A (2 1 0)-oriented surface of Hf3Si (P4_2/n, tetragonal) was studied in r2SCAN, where its surface energy equals 2.17 J/m².

Within r²SCAN+rVV10, a (1 1 -1)-oriented surface of Ag2Te2Se (R-3m, rhombohedral) is found to have a surface energy of 0.45 J/m².